amorphous SiO2 with 4.1 OH per nm², band of the bend of CH bonded to two C and Hf (mixed with the C-C stretch of CH bonded to two C and Hf; the 4th highest in wavenumber of 6 such; 2 modes per cell) at the reacting site after the step O-H* + (O)2Hf(C5H5)(NMe2)* → (O)3Hf(C5H5)* + HNMe2 (earlier: HfCp(NMe2)3 binds at O-H and loses NMe2 as HNMe2, then the grafted group loses NMe2 as HNMe2 to another O-H), 1.5 nm² cell; r2SCAN+rVV10 (remark: not checked against measurements; one small patch, and a learned potential made the glass; the product may have lower forms); per-cell infrared absorption intensity for light polarized normal to the surface 7.5 km/mol
otherwise hydrogen-terminated Si(111) surface, band of the wag of PH2 bonded to Si (one mode per cell) at the reacting site after the step PH3(g) → PH2* + H* (at two neighbouring top atoms (bare Si and bare Si)), 1.2 nm² cell; PBEsol (remark: not checked against measurements; the product may have lower forms); per-cell infrared absorption intensity for light polarized normal to the surface 0.2 km/mol
amorphous InGaZnO4 with 6.9 OH per nm², band of the bend of OH bonded to Ga and In (one mode per cell) at the reacting site before the step O-H* + ZnEt2 → O-ZnEt* + C2H6, 1.2 nm² cell; PBEsol (remark: not checked against measurements; one small patch, and a learned potential made the glass; rough, from few k-points); infrared band strength per cell, summed over the two in-plane axes 140 km/mol
β-Si3N4(0001) functionalized with OH at 6.0/nm² and NH at 6.0/nm², band of the antisymmetric Si-C stretch of CH3 bonded to Si (mixed with the rock of CH3 bonded to Si; one mode per cell) at the reacting site after the step O-H* + SiMe3(NMe2) → O-SiMe3* + HNMe2, 1.5 nm² cell; r2SCAN+rVV10 (remark: not checked against measurements; the product may have lower forms); per-cell infrared absorption intensity for light polarized normal to the surface 1.8 km/mol